| Formula | Case | Theory | Remark | Result |
|---|---|---|---|---|
| Ru (0001), bare | reaction Ru(cymene)(chd) → Ru(cymene)* + chd* (Ru(cymene)(chd) = (1,3-cyclohexadiene)(p-cymene)ruthenium) at a full inhibitor layer of acetylacetone (enol) (bound by Hacac → C5H7O2* + ½ H2; 2.5 per nm²), 1.57 nm² cell | rev-vdW-DF2//r2SCAN+rVV10 | not checked against measurements; from a constrained structure, not a true saddle; its electronic state is in doubt; the inhibitors move aside, over an unknown barrier | transition-state energy relative to the separated reactants 2.98 eV; activation energy Ea referenced to the adsorbed state 3.88 eV; TS energy on the inhibited surface relative to that on the uninhibited surface, each at its best site 5.19 eV |
| a-Al2O3 slab with 7.2 surface OH per nm² | reaction BCl3 → BCl2* + Cl*, 1.11 nm² cell | optB88-vdW//r2SCAN+rVV10 | r2SCAN+rVV10 missed its lab check on barriers; one patch of a glass that a learned potential made; other bonds change too; the slab has a lower form | transition-state energy relative to the separated reactants -1.32 eV |
| amorphous Si3N4 with 4.3 NH2 and 4.3 NH per nm² | reaction N-H* + Hf(NMe2)4 → N-Hf(NMe2)3* + HNMe2 (Hf(NMe2)4 = tetrakis(dimethylamido)hafnium), 1.16 nm² cell | rev-vdW-DF2//r2SCAN+rVV10 | r2SCAN+rVV10 missed its lab check on barriers; crowded by its periodic images; its edge-sharing tetrahedra may be unusually reactive; one patch of a glass that a learned potential made; the slab has a lower form | transition-state energy relative to the separated reactants -0.63 eV |
| methyl-functionalized amorphous SiO2 (model of SiOCH) with 2.8 Si-CH3/nm² and 1.4 OH/nm² | reaction [C4H9O3P]H* + MoCl5 → [C4H9O3P]MoCl4* + HCl at a full inhibitor layer of butylphosphonic acid (bound by BuPO3H2 + OH* → PC4H10O3* + H2O; 0.7 per nm²), 1.45 nm² cell | r2SCAN+rVV10 | not checked against measurements; one patch of a glass that a learned potential made; the slab may have a lower form | transition-state energy relative to the separated reactants -0.50 eV; activation energy Ea referenced to the adsorbed state 0.93 eV |
| porous OSG low-k dielectric (SiCOH) with Si:CH3 = 3:2 (represented by Si27C18O45H54) | reaction Si-CH3 + HCl → Si-Cl + CH4 of one molecule with one Si-CH3 bond, lowest found in a search over such bonds | r2SCAN on r2SCAN+rVV10 geometries | barely checked against measurements; the glass is a bond-switching model; probably about 0.2 eV too low, to judge by coupled cluster on molecules | transition state energy ETS (referenced to the free gas and pristine glass) 1.60 eV |
| amorphous Ta2O5 with 4.7 OH per nm² | reaction [C6H5N]H* + Hf(NMe2)4 → [C6H5N]Hf(NMe2)3* + HNMe2 (Hf(NMe2)4 = tetrakis(dimethylamido)hafnium) at a full inhibitor layer of aniline (bound by aniline + OH* → C6H6N* + H2O; 3.9 per nm²), 1.27 nm² cell | r2SCAN+rVV10 | not checked against measurements; from a constrained structure, not a true saddle; one patch of a glass that a learned potential made; the slab has a lower form | transition-state energy relative to the separated reactants 0.51 eV; activation energy Ea referenced to the adsorbed state 1.26 eV |
| a-TiO2 slab with 4.1 surface OH per nm² | reaction [C2H3O2]* + Hf(NMe2)4 → NMe2* + [C2H3O2]Hf(NMe2)3* (Hf(NMe2)4 = tetrakis(dimethylamido)hafnium) at a full inhibitor layer of acetic acid (bound by AcOH + OH* → C2H3O2* + H2O; 4.1 per nm²), 1.46 nm² cell | rev-vdW-DF2//r2SCAN+rVV10 | not checked against measurements; a higher saddle may lie on the way; an unconfirmed saddle; one patch of a glass that a learned potential made | transition-state energy relative to the separated reactants -0.06 eV; activation energy Ea referenced to the adsorbed state 0.72 eV |
| W (110), bare | reaction HfCl4 → HfCl3* + Cl* at a full inhibitor layer of dichlorodimethylsilane (bound by SiMe2Cl2 → SiC2H6* + 2 Cl*; 2.0 per nm²), less one molecule per cell,, 1.48 nm² cell | r2SCAN+rVV10 | not checked against measurements; from a constrained structure, not a true saddle; the inhibitors move aside, over an unknown barrier | transition-state energy relative to the separated reactants -2.76 eV; activation energy Ea referenced to the adsorbed state 0.17 eV; TS energy on the inhibited surface relative to that on the uninhibited surface, each at its best site 0.26 eV |
| TiN(100) (clean surface) | reaction [C2H6N]* + Ru(chd)(CO)3 → [C2H6N]Ru(chd)(CO)2* + CO (Ru(chd)(CO)3 = tricarbonyl(1,3-cyclohexadiene)ruthenium) at a full inhibitor layer of bis(dimethylamino)dimethylsilane (bound by SiMe2(NMe2)2 → SiC4H12N* + C2H6N*; 1.1 per nm²), less one molecule per cell,, 1.78 nm² cell | rev-vdW-DF2//r2SCAN+rVV10 | not checked against measurements; from a constrained structure, not a true saddle | transition-state energy relative to the separated reactants 1.28 eV; activation energy Ea referenced to the adsorbed state 2.14 eV |
| a-HfO2 slab with 6.7 surface OH per nm² | reaction [C2H5O]* + MoCl5 → Cl* + [C2H5O]MoCl4 at a full inhibitor layer of ethanol (bound by EtOH + OH* → C2H5O* + H2O; 5.9 per nm²), less one molecule per cell,, 1.19 nm² cell | rev-vdW-DF2//r2SCAN+rVV10 | not checked against measurements; a structure isn't fully relaxed; from a constrained structure, not a true saddle; one patch of a glass that a learned potential made; the top may be a constrained point on the way into the layer | transition-state energy relative to the separated reactants 0.00 eV |
| Mo (110), bare | reaction Mo(PhEt)2 → Mo(PhEt)* + PhEt* (Mo(PhEt)2 = bis(ethylbenzene)molybdenum) at a full inhibitor layer of pyridine (bound by pyridine → C5H4N* + ½ H2; 4.6 per nm²), less one molecule per cell,, 1.54 nm² cell | rev-vdW-DF2//r2SCAN+rVV10 | not checked against measurements; a structure isn't fully relaxed; from a constrained structure, not a true saddle | transition-state energy relative to the separated reactants 4.59 eV; TS energy on the inhibited surface relative to that on the uninhibited surface, each at its best site 7.49 eV |
| MgSiO3 glass | reaction Si-O + NH3 → Si-NH2 + H-O of one molecule with one Si-O bond, lowest found in a search over such bonds | r2SCAN on r2SCAN+rVV10 geometries | barely checked against measurements; a learned potential made the glass; probably about 0.2 eV too low, to judge by coupled cluster on molecules; the search is unsure in glasses with a metal; the attacked bond doesn't fully break; a higher saddle may lie on the way | transition state energy ETS (referenced to the free gas and pristine glass) 0.54 eV |
| amorphous silicon oxycarbide with 9% C and no H (modelled as Si42C10O64) | reaction Si-O + H2 → Si-H + H-O of one molecule with one Si-O bond, at one 1.61 Å bond picked as typical, with the attacked Si bonded to 4 O, and the leaving O to 2 Si at an angle of 121° to the bond | r2SCAN+rVV10 | barely checked against measurements; the glass is a bond-switching model; probably about 0.2 eV too low, to judge by coupled cluster on molecules; the attacked bond doesn't fully break | transition state energy ETS (referenced to the free gas and pristine glass) 2.23 eV; reaction barrier measured from the molecule's most stable state beside the bond 2.36 eV |
| organosilicate glass (SiCOH) with CH3/Si = 1 (Si22C22O33H66 model) | reaction Si-CH3 + H2 → Si-H + CH4 of one molecule with one Si-CH3 bond, at one 1.84 Å bond picked as typical, with the attacked Si bonded to 3 O and 1 C, and the leaving C to 3 H and 1 Si at angles of 110°, 111° and 113° to the bond | r2SCAN+rVV10 | barely checked against measurements; the glass is a bond-switching model; other bonds change too; probably about 0.2 eV too low, to judge by coupled cluster on molecules | transition state energy ETS (referenced to the free gas and pristine glass) 3.06 eV; reaction barrier measured from the molecule's most stable state beside the bond 3.07 eV |
| wurtzite CoO(0001) with 5.7 bridging OH per nm² (a model of cobalt's native oxide) | reaction Ru(EtCp)2 → C14H17Ru* + H* (by C-H scission; Ru(EtCp)2 = bis(ethylcyclopentadienyl)ruthenium) at a full inhibitor layer of butanethiol (bound by BuSH + OH* → C4H9S* + H2O; 5.7 per nm²), 1.40 nm² cell | r2SCAN+rVV10 | not checked against measurements; from a constrained structure, not a true saddle | transition-state energy relative to the separated reactants 6.00 eV; activation energy Ea referenced to the adsorbed state 6.52 eV; TS energy on the inhibited surface relative to that on the uninhibited surface, each at its best site 5.90 eV |